crystal; case; theory; distance between the Al and H atoms that become bonded in the reaction [angstrom]; Mayer bond order (MBO) of the Al–H bond created during the reaction
reactant complex of the gas-phase ligand exchange SiH(N(CH3)2)3 + AlCl3 → SiCl(N(CH3)2)3 + AlHCl2; in the singlet electronic state; ωB97X-D3(BJ); 2.85; 0.00